Simulation summary

r2SCAN meta-GGA run on Ca46Sc3Al17 [P1] finished: formation energy per atom = -0.14 eV atom⁻¹
r2SCAN meta-GGA run on Al₁₂Ru₄Zr₃ [Cmcm, No. 63] finished: formation energy per atom = -0.69 eV atom⁻¹
r2SCAN+rVV10 run on Ir₂BaB₂ [I4/mmm, No. 139] finished: formation energy per atom = -0.58 eV atom⁻¹
r2SCAN+rVV10 run on ordered Hg₀.₅Cd₀.₅BeSe₂ [I4̄, No. 82] finished: formation energy per atom = -0.69 eV atom⁻¹